Calculated properties

| crystal | space group | method | remark | result |
|---|---|---|---|---|
| hexagonal Lu5Tl3 | P63/mcm | r2SCAN | - | permittivity at 633 nm (ε1) 0.16; permittivity at 633 nm (ε2) 19 |
| monoclinic Li4CoTiO6 | C2 | r2SCAN+U | - | nearest neighbours (Co–O) 1.88 Å; nearest neighbours (Ti–O) 1.95 Å; nearest neighbours (Li–O) 1.99 Å |
| tetragonal Ca2TiIr4Ge3 | P-4m2 | r2SCAN | - | wavelength (dip in reflectance) 520 nm; reflectance (dip in reflectance) 41 % |
| tetragonal Sc4MgAg | P4/mmm | r2SCAN | - | unscreened plasma energy of free electrons 3.17 eV; least unscreened plasma energy over polarisations 2.57 eV; lowest plasmon 12.04 eV; plasmonic quality −ε1/ε2 at 633 nm 0.19; sunlight absorbed by an opaque piece 42 %; daylight through a 10 nm film 29 % |
| rhombohedral SrPdZn2 | R-3m | r2SCAN | - | absorption of a small sphere in water (400 to 700 nm) 36 μm²/μm³; absorption of a small sphere in water (700 to 1350 nm) 4.2 μm²/μm³ |
| ZrCo2Cu | P4/mmm | r2SCAN | - | states at the Fermi level per eV per atom of its element (Zr 4d) 0.11; states at the Fermi level per eV per atom of its element (Co 3d) 0.66; states at the Fermi level per eV per atom of its element (Cu 3d) 0.078 |
| orthorhombic Ag2ZnGa3 | Pmm2 | r2SCAN | - | field gradient Vzz (Zn) -2.87 ×10²¹ V/m²; field gradient's asymmetry (Zn) 0.16; quadrupole coupling size (Zn) 8.45 MHz; highest NQR line (Zn) 2.52 MHz |
| Fe4PdPt | F-43m | r2SCAN | - | shear modulus 89.7 GPa; Young's modulus 232 GPa; Poisson ratio 0.30; density 11.2 g/cm³; hydrostatic bulk modulus 190 GPa; universal anisotropy index 0.55 |
| monoclinic C12H8Cu2N4S3 | P2/c | r2SCAN+rVV10 shifted to the HSE06 gap | - | theoretical onset above band gap 0.32 eV; onset of direct absorption at 10 per μm 3.80 eV; direct absorption at 589 nm 0.00 per μm; efficiency of an ideal solar cell 0.5 μm thick by direct absorption 9.3 % |
| tetragonal Ca2Ir4Ge3Sb | P-4m2 | r2SCAN | - | nearest neighbours (Ir–Ge) 2.46 Å; nearest neighbours (Ir–Sb) 2.56 Å; nearest neighbours (Ca–Ge) 3.24 Å |
| monoclinic SrC | C2/m | r2SCAN+rVV10 | - | volume 27.6 Å³ per atom |
| tetragonal SrPtGeSi2 | I4mm | r2SCAN | metallic, and in good metals electrons carry most of the heat | bulk over shear modulus 1.91; longitudinal sound speed 4.83 km/s; transverse sound speed 2.68 km/s; mean sound speed 2.99 km/s; Debye temperature 332 K; minimum lattice thermal conductivity 0.79 W/(m K) |
| orthorhombic Ba5Pd6 | Cmmm | r2SCAN | - | permittivity at 633 nm (ε1) 3.0; permittivity at 633 nm (ε2) 11 |
| tetragonal CrMnFe2N | P4/mmm | r2SCAN | - | net magnetic moment 1.07 μB per atom |
| tetragonal Ca2Pt3AuGa4 | P-4m2 | r2SCAN | - | volume 19.2 Å³ per atom |
| rhombohedral V3Cr | R-3m | r2SCAN | - | volume 13.1 Å³ per atom |
| MnRhSb6 | C2/m | r2SCAN+rVV10 | - | theoretical band gap with spin-orbit coupling 0.00 eV |
| BaCaVO(PO4)2 | P21/c | r2SCAN+U | - | other spins edge below the valence band top 1.41 eV; other spins edge above the conduction band bottom 0.75 eV |
| monoclinic RhPt2B | Cm | r2SCAN | - | width of hyperbolic range 0.00 eV; mean interband ε2 from 800 to 2500 nm 55 |
| orthorhombic Sc2Pt4AlSi | Amm2 | r2SCAN | - | electrons per atom (filled shells, Si 3p) 2.9; band centre from the Fermi level (filled shells, Si 3p) -4.62 eV |
| tetragonal Cu2AgAu3 | P4/mmm | r2SCAN | - | electrons per atom (filled shells, Cu 3d) 9.8; band centre from the Fermi level (filled shells, Cu 3d) -2.53 eV; electrons per atom (filled shells, Ag 4d) 9.9; band centre from the Fermi level (filled shells, Ag 4d) -4.66 eV; electrons per atom (filled shells, Au 5d) 9.8; band centre from the Fermi level (filled shells, Au 5d) -4.71 eV |
| tetragonal CaAgTeF | P4/nmm | r2SCAN | - | elastic constant (C11) 101 GPa; elastic constant (C12) 36.9 GPa; elastic constant (C13) 42.6 GPa; elastic constant (C33) 79.2 GPa; elastic constant (C44) 27.7 GPa; elastic constant (C66) 24.0 GPa |
| AuSb2As | R-3m | r2SCAN | - | mean Bader basin volume (Au) 24.1 Å³; mean Bader basin volume (Sb) 23.5 Å³; mean Bader basin volume (As) 23.3 Å³ |
| monoclinic FrNaSO4 | P21/m | r2SCAN | - | distance to the next valence band 0.00 eV |